[r2SCAN+rVV10] GaEt3 adsorbed on bare β-Ga2O3(010), coverage 0.73 per nm², intact (remark: the surface is metastable, as it has a lower form; at best metastable, as a reacted form is lower in r2SCAN+rVV10): minimum C-Ga distance between adsorbate C and surface Ga = 2.36 Å, minimum Ga-O distance between adsorbate Ga and surface O = 2.02 Å, largest change in gallium-carbon bond length on adsorption = 0.099 Å, largest change in carbon-hydrogen bond length on adsorption = 0.036 Å